DFT results

* c-boron nitride, substitutional vanadium impurity at the B site, net magnetization 1 μB (q = +1), 2 μB (q = 0): r²SCAN (remark: such values missed their lab check) relaxation energy in charge state +1, from the equilibrium geometry of charge state 0 0.48 eV, SHR in charge state +1, from the geometry of charge state 0 4.1, effective harmonic phonon energy of the q = +1 potential energy curve in the +1/0 configuration coordinate diagram 104 meV, relaxation energy in charge state 0, from the equilibrium geometry of charge state +1 0.51 eV, SHR in charge state 0, from the geometry of charge state +1 4.2, effective harmonic phonon energy of the q = 0 potential energy curve in the +1/0 configuration coordinate diagram 108 meV
* α-quartz silica in #154, N_O-Zr_Si complex, charge state +1: r²SCAN (remark: such values missed their lab check) initial-state shift in O 1s core-electron binding energy (ΔCEBE) from its perfect-crystal value, for a single atom 1.6 Å from the defect center 1.84 eV, initial-state shift in O 1s core-electron binding energy (ΔCEBE) from its perfect-crystal value, for a single atom 2.1 Å from the defect center 0.45 eV, initial-state shift in O 1s core-electron binding energy (ΔCEBE) from its perfect-crystal value, for a single atom 2.2 Å from the defect center 0.56 eV, initial-state shift in Si 2p core-electron binding energy (ΔCEBE) from its perfect-crystal value, for a single atom 2.5 Å from the defect center 0.95 eV, initial-state shift in O 1s core-electron binding energy (ΔCEBE) from its perfect-crystal value, for a single atom 2.7 Å from the defect center 1.86 eV, initial-state shift in Si 2p core-electron binding energy (ΔCEBE) from its perfect-crystal value, for a single atom 3.2 Å from the defect center 0.66 eV